CuCaN (space group #131) was studied in r²SCAN, where its G equals 53.4 GPa, its elastic modulus (E) equals 137 GPa, its Poisson's ratio (μ) equals 0.28, its density equals 4.30 g/cm3, its B equals 98.7 GPa and its universal elastic anisotropy index equals 1.1.
Within r²SCAN, Cs2KMnC6N6 (space group #14) is found to have a calculated bandgap of 0.78 eV.
orthorhombic Sr2Si was studied in r²SCAN+SOC, where its magnitude of the valence-band spin splitting equals 0.00 meV, its valence-band linear Rashba/Dresselhaus spin-splitting coefficient equals 0.00 eV Å, its conduction-band spin splitting equals 0.00 meV and its conduction-band spin-splitting constant α equals 0.00 eV Å.
Within r²SCAN, ZnCoY (space group #12) is found to have an electric field gradient V_zz at Zn of -3.04 ×10²¹ V/m², an asymmetry parameter η of the Zn EFG tensor of 0.08, a magnitude of e²qQ/h at the Zn site of 8.97 MHz and a highest zero-field quadrupole resonance frequency of the Zn nuclei of 2.69 MHz.
AlTe (space group R3m) was studied in r²SCAN+rVV10, where its nearest-neighbour spacing d(Al–Al) equals 2.56 Å and its Al–Te nearest-neighbor distance equals 2.67 Å.
Within r²SCAN, Ga3CuLa2 (space group #69) is found to have a maximum ρλ over the transport axes of 29.0 ×10⁻¹⁶ Ω m².
AlAg3Mg2 (space group #65) was studied in r²SCAN, where its atomic volume equals 17.3 Å³ per atom.
Within r²SCAN, In2Pd9Ta (space group #123) (remark: metallic, and in good metals electrons carry most of the heat) is found to have a B/G of 2.47, a longitudinal acoustic velocity of 4.74 km s⁻¹, a transverse elastic wave velocity v_t of 2.43 km s⁻¹, a mean sound velocity v_m of 2.72 km s⁻¹, a Debye temperature (Θ_D) of 324 K and an amorphous limit of the lattice thermal conductivity of 0.85 W/m-K.
AuBa2Ge3 (space group #69) was studied in r²SCAN, where its C_abs/V of a small sphere in water (400–700 nm) equals 13 μm²/μm³ and its C_abs/V of a small sphere in water (700–1350 nm) equals 6.0 μm²/μm³.
Within HSE, ZrAu3NaSe4 (space group #215) is found to have a calculated bandgap of 0.95 eV.
Within r²SCAN, Ag4Mg5La (space group #123) is found to have a real part ε_1 of the complex permittivity for 633 nm light of -18 and an imaginary part of the relative permittivity at 633 nm of 18.
Within r²SCAN+rVV10, Pd2BaSb2 (space group #139) is found to have a 5p orbital population per Ba atom (occupied states) of 6.0, a barium 5p band centre (filled states only, Fermi level at zero) of -13.49 eV, a 4d orbital population per Pd atom (occupied states) of 9.4, a palladium 4d band centre (filled states only, Fermi level at zero) of -3.11 eV, a 5s orbital population per Sb atom (occupied states) of 1.7 and an antimony 5s band centre (filled states only, Fermi level at zero) of -9.70 eV.